Simulation summary

Calculations on Li2Te (space group P6_3/mmc, No. 194) with r2SCAN+D4 yield a computed bandgap of 2.51 eV.

With HSE06 hybrid DFT, we obtain for SrCaRhH5 (space group P4/nmm, No. 129) a computed bandgap of 1.22 eV.

With r2SCAN meta-GGA, we obtain for MgH2 (space group Pbca, No. 61) a computed bandgap of 2.58 eV.

Calculations on InOF (space group Fddd, No. 70) with HSE06 hybrid DFT yield a computed bandgap of 3.11 eV.

With HSE06 hybrid DFT, we obtain for NaZnBO3 (space group C2/c) a computed bandgap of 4.83 eV.

Calculations on Tl3BiTe3 (space group R3c, No. 161) with r2SCAN+rVV10 yield a computed bandgap of 0.88 eV.

Calculations on MgZrF6 (space group Pn-3, No. 201) with HSE06 hybrid DFT yield a computed bandgap of 9.20 eV.

With r2SCAN+U+rVV10, we obtain for CaFeO2 (space group P-4m2) a computed bandgap of 1.73 eV.